Formula  Space group  Functional  Magnetization [T]
Tl3GdBr6  P21/c  r²SCAN+rVV10  0.23
RbFe3(SeO4)2(OH)6  R-3m  r²SCAN+U  0.20
CsAgUS3  Cmcm  r²SCAN+rVV10  0.14
CsPuGeSe4  P-1  r²SCAN+rVV10  0.27